Computed values

Within r²SCAN+rVV10 on rescaled rev-vdW-DF2 geometries, one platinum atom incorporated substitutionally on the tantalum sublattice 3.3 Å beneath the epsilon-TaN(10$\bar{1}$1) surface terminated by nitrogen (remark: the same calculation in rev-vdW-DF2 missed its lab check on pure metals) is found to have a substitution energy of Pt for Ta relative to bulk Pt and bulk Ta of 4.09 eV.
Ta in place of one Ru atom 0.3 Å below the Ru(10-11) surface was studied in BEEF-vdW on rescaled rev-vdW-DF2 geometries (remark: the same calculation in rev-vdW-DF2 missed its lab check on pure metals), where its substitution energy of Ta for Ru relative to bulk Ta and bulk Ru equals -0.69 eV and its segregation energy E$_{seg}$ with respect to the same type of site at a depth of 4.4 Å (negative if this site is favoured) equals 0.11 eV.
Within rev-vdW-DF2, Ru in place of one Si atom 3.3 Å below the Ni/Si-terminated NiSi(010) surface (axes b < a < c) (remark: this method missed its lab check on pure metals) is found to have a substitution energy of Ru for Si relative to bulk Ru and bulk Si of 1.75 eV and a segregation energy E$_{seg}$ with respect to the same type of site at a depth of 5.0 Å (negative if this site is favoured) of -1.00 eV.
Within RPBE on rescaled rev-vdW-DF2 geometries, Ir in place of one Nb atom 3.3 Å below the Si-terminated NbSi2(10-12) surface (remark: the same calculation in rev-vdW-DF2 missed its lab check on pure metals) is found to have a substitution energy of Ir for Nb relative to bulk Ir and bulk Nb of 0.63 eV and a segregation energy E$_{seg}$ with respect to the same type of site at a depth of 4.1 Å (negative if this site is favoured) of -0.33 eV.
Si substituting for Ru in amorphous Ru$_{72}$B$_{28}$ (mean over sites) was studied in PBEsol on r²SCAN geometries (remark: not checked against measurements; a learned potential made the glass), where its site-substitution energy against elemental bulk Si and Ru equals -1.00 eV.
Within RPBE on r²SCAN geometries, Be substituting for Ta in amorphous Ni$_{50}$Ta$_{50}$ (mean over sites) (remark: not checked against measurements; a learned potential made the glass; only 2 sites gave a value) is found to have a site-substitution energy against elemental bulk Be and Ta of -0.03 eV.
the Zr_W defect 1.2 Å beneath the Si-terminated surface of tetragonal WSi$_2$(112) was studied in RPBE on rescaled rev-vdW-DF2 geometries (remark: the same calculation in rev-vdW-DF2 missed its lab check on pure metals), where its substitution energy of Zr for W relative to bulk Zr and bulk W equals -0.36 eV and its segregation energy E$_{seg}$ with respect to the same type of site at a depth of 5.1 Å (negative if this site is favoured) equals -0.75 eV.
S_Co in CoSi$_2$(110) (Co/Si-terminated, site depth 3.8 Å) was studied in BEEF-vdW on rescaled rev-vdW-DF2 geometries (remark: the same calculation in rev-vdW-DF2 missed its lab check on pure metals), where its S-for-Co replacement energy (reservoirs: gaseous H$_2$S minus H$_2$, ferromagnetic bulk Co) equals 2.19 eV.
Within PBEsol on r²SCAN geometries, B substituting for W in amorphous W$_{36}$Si$_{14}$N$_{50}$ (mean over sites) (remark: not checked against measurements; a learned potential made the glass) is found to have a site-substitution energy against elemental bulk B and W of 0.14 eV.
Pd in place of one Si atom in the top plane of the Si/Ti-terminated C54-TiSi2(131) surface (axes a < b < c) was studied in RPBE on rescaled rev-vdW-DF2 geometries (remark: the same calculation in rev-vdW-DF2 missed its lab check on pure metals), where its substitution energy of Pd for Si relative to bulk Pd and bulk Si equals 0.16 eV and its segregation energy E$_{seg}$ with respect to the same type of site at a depth of 4.6 Å (negative if this site is favoured) equals -0.95 eV.
Within RPBE on rescaled rev-vdW-DF2 geometries, Ti-substituted tetragonal MoSi$_2$(110) (one Mo site, 4.6 Å below the Mo/Si-terminated surface) (remark: the same calculation in rev-vdW-DF2 missed its lab check on pure metals) is found to have a substitution energy of Ti for Mo relative to bulk Ti and bulk Mo of 0.37 eV.
the Al-terminated NiAl(100) surface with one Al atom at 2.9 Å depth replaced by In was studied in BEEF-vdW on rescaled rev-vdW-DF2 geometries (remark: the same calculation in rev-vdW-DF2 missed its lab check on pure metals; the clean slab may be magnetic), where its E$_{form}$(In_Al) with respect to InH$_3$(g) − 3/2 H$_2$(g) and solid Al equals -0.50 eV.
the γ-TiAl(110) slab with one Ir-for-Al substitution 5.5 Å from its Al-terminated surface (indices of the four-atom cell) was studied in r²SCAN+rVV10 on rescaled rev-vdW-DF2 geometries (remark: the same calculation in rev-vdW-DF2 missed its lab check on pure metals; the slab may have a lower magnetic state), where its substitution energy of Ir for Al relative to bulk Ir and bulk Al equals -1.02 eV.
Ta substituting for Ru in amorphous Ru$_{70}$Ta$_{30}$ (mean over sites) was studied in PBEsol on r²SCAN geometries (remark: not checked against measurements; a learned potential made the glass), where its site-substitution energy against elemental bulk Ta and Ru equals 0.00 eV.
Ge_Si in Ti$_5$Si$_3$(0001) (Si/Ti-terminated, site depth 5.1 Å) was studied in r²SCAN+rVV10 on rescaled rev-vdW-DF2 geometries (remark: the same calculation in rev-vdW-DF2 missed its lab check on pure metals; the slab may have a lower magnetic state; run without spin, though it may be magnetic), where its substitution energy of Ge for Si relative to bulk Ge and bulk Si equals 0.11 eV.
substitutional Pd on the Si site 3.1 Å below the Ni-terminated δ-Ni$_2$Si(100) surface (axes b < a < c) was studied in r²SCAN+rVV10 on rescaled rev-vdW-DF2 geometries (remark: the same calculation in rev-vdW-DF2 missed its lab check on pure metals; the clean slab may be magnetic; a whole plane shifted sideways, so it may depend on the slab's size), where its substitution energy of Pd for Si relative to bulk Pd and bulk Si equals 2.50 eV.
Within RPBE on rescaled rev-vdW-DF2 geometries, the (110) face of rhodium with one palladium atom incorporated substitutionally in its first atomic layer (remark: the same calculation in rev-vdW-DF2 missed its lab check on pure metals) is found to have a substitution energy of Pd for Rh relative to bulk Pd and bulk Rh of -0.32 eV and a segregation energy E$_{seg}$ with respect to the same type of site at a depth of 5.2 Å (negative if this site is favoured) of -0.61 eV.
silicon (Si) on one Ti site 0.8 Å below the Si/Ti-terminated TiSi(210) surface (axes b < c < a) was studied in r²SCAN+rVV10 on rescaled rev-vdW-DF2 geometries (remark: the same calculation in rev-vdW-DF2 missed its lab check on pure metals), where its substitution energy of Si for Ti relative to bulk Si and bulk Ti equals 3.14 eV and its segregation energy E$_{seg}$ with respect to the same type of site at a depth of 5.1 Å (negative if this site is favoured) equals -1.17 eV.
Within BEEF-vdW on rescaled rev-vdW-DF2 geometries, S on one Ti site 0.2 Å below the TiN(100) surface (S relaxes off the site) (remark: the same calculation in rev-vdW-DF2 missed its lab check on pure metals; run without spin, though it may be magnetic; metastable, as the impurity lies over 1 eV lower away from the site) is found to have an energy to replace one titanium atom with sulfur, using gaseous H$_2$S minus H$_2$ as the source and solid titanium as the sink of 4.53 eV and a segregation energy E$_{seg}$ with respect to the same type of site at a depth of 4.2 Å (negative if this site is favoured) of -2.88 eV.
Within BEEF-vdW on rescaled rev-vdW-DF2 geometries, Sc_Al in IrAl(110) (Al/Ir-terminated, site depth 4.4 Å) (remark: the same calculation in rev-vdW-DF2 missed its lab check on pure metals) is found to have a substitution energy of Sc for Al relative to bulk Sc and bulk Al of -0.04 eV.
Within BEEF-vdW on rescaled rev-vdW-DF2 geometries, antimony incorporated substitutionally at one lattice site 4.0 Å into ferromagnetic nickel from its (111) surface (remark: the same calculation in rev-vdW-DF2 missed its lab check on pure metals) is found to have a ΔE for host + SbH$_3$(g) → host with Sb replacing one Ni + 3/2 H$_2$(g) + Ni(s, ferromagnetic) of -1.37 eV.
Within PBEsol on r²SCAN geometries, Pt on Ti's site in amorphous Ti35Al15N50 (mean over sites) (remark: not checked against measurements; a learned potential made the glass) is found to have a site-substitution energy against elemental bulk Pt and Ti of 3.31 eV.
Within PBEsol on r²SCAN geometries, Sn on Ru's site in amorphous Ru50Zr50 (mean over sites) (remark: not checked against measurements; a learned potential made the glass) is found to have a site-substitution energy against elemental bulk Sn and Ru of -0.28 eV.
Sb substituting for Ti in amorphous Ti$_{47}$N$_{33}$O$_{20}$ (mean over sites) was studied in PBEsol on r²SCAN geometries (remark: not checked against measurements; a learned potential made the glass), where its site-substitution energy against elemental bulk Sb and Ti equals 5.80 eV.